First-principles data

tetragonal intermetallic Mn2CoZn (space group P4mm), +1.5% biaxial strain in the (100) plane by r²SCAN => lowest optical phonon at the zone centre (negative if imaginary) 155.0 cm⁻¹